HISS predicts that MnRu2Sb in Fm-3m, #225 has a net magnetic moment μ of 1.09 μ_B/atom.

LDA+U predicts that copper metasilicate in Pmma, #51 (remark: not the ground state) has a net magnetic moment μ of 0.20 μ_B/atom.

r2SCAN predicts that iron thiogallate in P-42m, #111 (remark: not the ground state) has a net magnetic moment μ of 0.57 μ_B/atom.

r²SCAN+SOC predicts that MnPd2Ga in Fm-3m, #225 has a net magnetic moment μ of 1.09 μ_B/atom.

r²SCANh gives RuNO2F6 in Cmmm, #65 (at 3 gigapascals) a net magnetic moment μ of 0.30 μ_B/atom.

vdW-DF2 gives Ti3FeRh2 in P4/mmm, #123 (in the Zr3FeRh2 lattice) (remark: doubtful) a net magnetic moment μ of 0.12 μ_B/atom.

optB86b-vdW predicts that 1T-VS2 in P-3m1 (+2.25% shear strain between [11-20] and [0001]) has a net magnetic moment μ of 0.19 μ_B/atom.

HSE06 gives molybdenum disulfide in R-3m, #166 (in the HfS2 lattice) a net magnetic moment μ of 0.67 μ_B/atom.